Calculated properties

At the MACE-MPA-0 (machine-learned potential) level, Sc4PtNi2Al [R-3m] shows an elastic modulus C44 of 34.71 GPa, a polycrystalline Poisson's ratio ν (Hill average) of 0.320, a longitudinal sound velocity vl (polycrystalline) of 4.958 km/s, a polycrystalline shear wave velocity of 2.553 km/s and a θD^el of 328.4 K.
According to EAM (force field), monoclinic intermetallic Pd5Mg [C2/m] has a polycrystalline shear modulus in the Voigt-Reuss-Hill approximation of 31.92 GPa, a Young's modulus (Voigt–Reuss–Hill average) of 89.64 GPa, a polycrystalline Poisson's ratio ν (Hill average) of 0.404, a longitudinal sound velocity vl (polycrystalline) of 4.471 km/s, a polycrystalline shear wave velocity of 1.794 km/s and a θD^el of 242.5 K.
According to GGA-PBEsol, orthorhombic PdGe2 (palladium germanide) [Cmce] has a ρ of 8.152 g/cm³, a mean nearest-neighbor separation of 2.577 angstrom, a lattice constant a of 11.54 angstrom, a lattice constant b of 5.972 angstrom, a unit cell dimension c of 5.952 angstrom and an avg. NN distance at the Pd site (9 neighbors) of 2.633 angstrom.
At the HSE06+D3 level, cubic SiI4 [I-43m] shows a ρ of 3.249 g/cm³, a mean nearest-neighbor separation of 2.431 angstrom and an average distance from the I site to its first coordination shell of 2.431 angstrom. In the lab, SiI4 (cubic, Pa-3) shows a density of 4.198 g/cm³ (194 K).
At the TPSS level, trigonal intermetallic IrNi4Ag [P3m1] shows a magnetization M of 0.49 μB per atom.
According to WC, orthorhombic SrPdFeAs2 (strontium palladium iron arsenide) [F222] (under uniaxial strain of +2.4% in the [001] direction) has a calculated energy gap of 0.00 eV.
According to r²SCAN, hexagonal Cr2FeN (chromium iron nitride) [P63/mmc] has a minimum optical phonon frequency ω_min at the Γ point (imaginary modes negative) of 71.86 cm^-1.
According to r²SCAN, Hf3TiO8 [Pmmm] has a lattice constant a of 3.532 angstrom, a lattice constant b of 4.981 angstrom, a unit cell dimension c of 7.025 angstrom, a ρ of 9.558 g/cm³, a mean nearest-neighbor separation of 2.132 angstrom and a d_min(Ti–first shell) of 2.105 angstrom.